DFT results

amorphous SiCN:H with a hydrogen content of 39 at.% (simulation cell Si36N22C28H54), one NO molecule, at rest in the lowest-energy site of one cell, centered 2.76 Å from the nearest atom of the pristine glass, shortest contact N–H 2.49 Å | r2SCAN+rVV10 (remark: the glass is a bond-switching model; the search can miss sites where the gas takes an electron or reacts) | atoms-in-molecules (AIM) net molecular charge -0.10 e | proportion of the isolated molecule's spin that remains localised on it 0.97 | guest molecule bond length 1.173 Å | maximum host-atom displacement 0.09 Å | distortion energy of the glass matrix 0.01 eV
gaseous MoO2Cl2(AsH3), name: (arsine)dichlorodioxomolybdenum | ωB97M-V//ωB97X-D3(BJ) | energy of the optimised cation relative to the vertically ionised molecule -1.30 eV | energy of the optimised anion (weakly bound fragments) relative to the anion at the neutral geometry -1.13 eV
hafnium nitride (Fm-3m, cubic), random substitution of nitrogen by boron, 12.0 defects per 100 lattice sites, i.e. 24% of the N sublattice | r2SCAN on PBEsol geometries | approximate Hf share of the projected DOS at the Fermi level 78 % | approximate N share of the projected DOS at the Fermi level 15 % | approximate B share of the projected DOS at the Fermi level 7 %
Cu2O(100) with 5.6 bridging OH per nm² (a model of copper's native oxide), reaction O-H* + MoOF4 → O-MoOF3* + HF, 1.43 nm² cell, gas at 10 Pa | transition-state theory on HSE06-D3(BJ)//r2SCAN+rVV10 (remark: r2SCAN+rVV10 missed its lab check on sticking probabilities; a lower path may exist; its electronic state is in doubt) | log10 of the reverse rate constant in s⁻¹ at 250 °C 8.8 | log10 of the reactive uptake coefficient at 250 °C 0.0
gas-phase dissociative ionization e⁻ + GaMe(tBu) → Ga(tBu)⁺ + CH3 + 2 e⁻ | ωB97M-V//ωB97X-D3(BJ) (remark: not checked against measurements) | thermochemical threshold Eth(0 K) 8.24 eV
gas-phase dissociative electron attachment e⁻ + Si(NMe2)(OMe) → Si(NMe2)⁻ + OCH3 | r2SCAN-D4//ωB97X-D3(BJ) (remark: not checked against measurements; a ground state's spin is unsure) | thermochemical threshold Eth(0 K) 4.00 eV
InGaZnO4 (amorphous, quench rate = 3 K/ps), O atom (neighbours Zn at 1.99 Å (which has 4 O), In at 2.04 Å (4 O), In at 2.10 Å (5 O); 2.31 Å from the defect) at an O vacancy (charge +2; the missing O was bonded to 2 In, 1 Ga and 1 Zn; nearest metals In at 2.3 Å, Zn at 2.4 Å, In at 2.4 Å, Ga at 2.7 Å and Zn at 3.2 Å) | r2SCAN ΔSCF (remark: not checked against measurements; a learned potential made the glass; without the cell's charged background, about 0.2 eV higher per unit of positive charge) | ΔEB(O 1s) with respect to the pristine-film O average 0.37 eV
ion-pair production in the gas phase (e + Zr(SiH3)Cl3 → ZrCl3⁺ + SiH3⁻ + e) | CCSD(T)//ωB97X-D3(BJ) (remark: not checked against measurements) | thermochemical threshold Eth(0 K) 8.87 eV
α-AlF3(11-20) surface, ligand transfer F* + Al(CH3)3 → CH3* + AlF(CH3)2, which hands CH3 to a top Al atom (originally bonded to 5 F), surface unit cell of 1.39 nm² | r2SCAN+rVV10 | change in zero-point energy from the adsorbed state to the transition state -0.02 eV | difference in zero-point vibrational energy between the transition state and the separated reactants 0.09 eV | ZPVE correction to the adsorption energy before reaction 0.11 eV | zero-point contribution to the reaction energy with reactants and products both at infinite separation 0.02 eV
Si(100)-(2×1), with one F on each dimer atom, etch step (*Ge)2SiF2 + HF(g) → (*Ge)SiF3 + *GeH (HF breaking the Si-Ge back bond; once the site has reacted with 1 F2; Ge in place of two of the site's Si neighbours), 1.18 nm² cell | RPBE//r2SCAN+rVV10 (remark: not checked against measurements) | reactant adsorption energy before reaction (negative means binding) 0.07 eV | E(product) − E(separated reactants) -0.61 eV
YCo2B2 (I4/mmm, tetragonal), geometry optimized at the r²SCAN level | r2SCAN | ballistic-limit conductance per cross-sectional area, current crossing the (001) plane 0.665 ×10¹⁵ S/m² | ballistic-limit conductance per cross-sectional area, current crossing the (100) plane 0.428 ×10¹⁵ S/m² | ballistic-limit conductance per cross-sectional area, current crossing the (110) plane 0.476 ×10¹⁵ S/m² | ballistic-limit conductance per cross-sectional area, current crossing the (101) plane 0.478 ×10¹⁵ S/m² | ballistic-limit conductance per cross-sectional area, current crossing the (111) plane 0.484 ×10¹⁵ S/m²
reaction CH3CH2CH2C(a) → CH3CH2CHC(a) + H(a) on Al-terminated γ-TiAl(110) | RPBE//rev-vdW-DF2 (remark: not checked against measurements) | surface reaction energy ΔE, each adsorbate in its own cell 0.09 eV
SiCl2CH3* → CH3* + SiCl2* over the Si-terminated (011) facet of RhSi (MnP-type structure, b < a < c) | rev-vdW-DF2 | d(C–Si) at the transition state for the bond being cleaved 2.17 Å | imaginary frequency of the transition state (magnitude, rigid slab) 176 cm⁻¹ | total net Bader charge of the adsorbed species in the TS geometry -0.16 e | ZPE correction to the forward barrier -0.03 eV
alpha-molybdenum disilicide (I4/mmm, tetragonal), point defect Al_{Mo} | PBEsol (remark: not checked against measurements) | ΔEf at a hydrostatic volume change ΔV/V0 = -1.5% 70 meV | ΔEf at a hydrostatic volume change ΔV/V0 = +1.5% -76 meV | E_f(ε) − E_f(0) for biaxial strain ε = -2% in the (001) plane 162 meV | E_f(ε) − E_f(0) for biaxial strain ε = +2% in the (001) plane -334 meV | formation energy change ΔE_form (uniaxial stress ∥ [100], -1% strain) 28 meV | formation energy change ΔE_form (uniaxial stress ∥ [100], +1% strain) -61 meV
bare Mo(110), reaction Mo(CO)6 → Mo(CO)5* + CO* at a full inhibitor layer of CF3COOH (bound by CF3COOH → C2OF3* + O* + ½ H2; 3.9 per nm²), 1.54 nm² cell, gas at 10 Pa | transition-state theory on r2SCAN+rVV10 (remark: not checked against measurements; from a constrained structure, not a true saddle; with estimated vibrations) | Arrhenius activation energy referenced to the adsorbed state at 250 °C 1.11 eV | log10 of the prefactor of the reaction from the adsorbed state in s⁻¹ at 250 °C 9.0 | log10 of the rate constant from the adsorbed state in s⁻¹ at 250 °C -1.8 | log10 of the reverse rate constant in s⁻¹ at 250 °C 5.8 | log10 of forward reaction events per site per second at 250 °C, disregarding the reverse reaction -8.9
vapor-phase conversion of Pt(CH3)2 into PtH(CH3O)(CH3)2 via CH3OH oxidative addition | ωB97X-D3(BJ) | interatomic distance of the former O–H bond in the product 3.32 Å | Mayer bond order between the formerly bonded O and H atoms in the product 0.06 | product Pt-O bond length (bond formed by the reaction) 1.95 Å | Mayer bond order of the product's new platinum–oxygen bond 0.69 | product Pt-H bond length (bond formed by the reaction) 1.53 Å | Mayer bond order of the product's new platinum–hydrogen bond 0.84
gold (Fm-3m, cubic), zirconium replacing gold at the intrinsic stacking fault on the (111) plane, bulk site taken as the zero of energy | RPBE on rescaled r2SCAN geometries (VASP) (remark: not checked against measurements) | E_site at d = 1.2 Å from the fault center (hexagonal layer) 0.034 eV | segregation energy in a cubic-stacked layer 3.6 Å from the fault centre 0.002 eV
Al3Zr (I4/mmm), randomly placed interstitial O atoms, D023 structure, 12.0 per 100 lattice sites | PBEsol | N(EF) 0.33 states/(eV atom)
gaseous Rh(OH)2, name: dihydroxorhodium | ωB97X-D3(BJ) | r(Rh-O) (center to ligand) 1.875 Å | O-Rh-O bond angle 178 degrees
ligand-exchange pathway from TiF4 + AlCl3 to TiClF3 + AlCl2F in the gas phase | ωB97X-D3(BJ) | entropy of reaction at 298 K and 1 bar 20.1 J/(mol K) | zero-point vibrational energy contribution to the heat of reaction 0.2 kJ/mol
W on Ga's site with added H near the interface of amorphous SiO2 on amorphous InGaZnO4 (model 2), 2.5 Å into the amorphous InGaZnO4 from interface 1 | HSE06 (remark: one site in one model; the passivant doesn't stay bonded at the defect; its depth differs with its charge) | net magnetic moment (spin only) in charge state +1 1 μ_B | maximum Hirshfeld spin moment on a single atom (W), charge state +1 0.75 μ_B
(0001) GaN capped with Al2O3, O atom (bonded to 3 Al at 1.71 to 1.93 Å; 3.0 Å from the defect's centre; 2.9 Å into the amorphous Al2O3 from the interface at the N face (000-1) of GaN) at interstitial H (charge -1; 5.0 Å into the amorphous Al2O3 from the interface at the N face (000-1) of GaN) in a stack | HSE06 ΔSCF (remark: atoms' shifts narrowly missed their lab check; one small model of the interface; the glass has partly ordered) | O 1s binding energy shift relative to the average inside the defect-free amorphous Al2O3 -0.23 eV
ruthenium (P63/mmc, hexagonal), free-standing (10-10) slab, 0.7 nm thick,, atomic layers: 6, termination: Ru on both faces, cut 0.78 Å above the adjacent layer, top-face adsorbate: ordered O, 8.7 at./nm² | PBEsol on rescaled r2SCAN geometries (remark: functionals differ widely on its moments) | electronic density of states D(EF) per atom of the conducting material 1.51 states/(eV atom)
isolated system of one neutral helium atom and one neutral beryllium atom, lowest-energy state found, with respect to the isolated atoms | scalar-relativistic Hartree-Fock (remark: not checked against measurements) | V(r = 0.05 Å) 1802.0 eV | V(r = 0.07 Å) 1173.9 eV | V(r = 0.1 Å) 724.7 eV | V(r = 0.125 Å) 528.4 eV | V(r = 0.15 Å) 405.2 eV | V(r = 0.2 Å) 262.0 eV